Calculated properties

orthorhombic MgSiN2, -1.2% uniaxial strain parallel to [010]
functional: PBEsol
frequency of the lowest Γ-point optical mode (negative values denote imaginary frequencies): 208.3 cm⁻¹

CdZnSe2 (space group P-4m2)
functional: PBEsol
transverse elastic wave velocity in the polycrystal: 1.934 km s⁻¹
Debye temperature (elastic): 220.6 K

YGe2SbTe5 (space group P3m1), +1.6% uniaxial strain parallel to [0001]
functional: HSE06@PBE
calculated smallest direct gap: 0.889 eV

Sb2AlGaN4 (space group Pm)
functional: vdW-DF-cx
calculated smallest direct gap: 0.762 eV